| formula | space group | case | functional | remark | highest Γ-point phonon frequency [cm-1] |
|---|---|---|---|---|---|
| CSiO₄ | F-43m, no. 216 | - | DFT (LDA) | without LO-TO splitting | 1318 |
| Lu2Si2O7 | C2/m | on the lattice of In2Si2O7 | DFT-PBE | without LO-TO splitting | 1082 |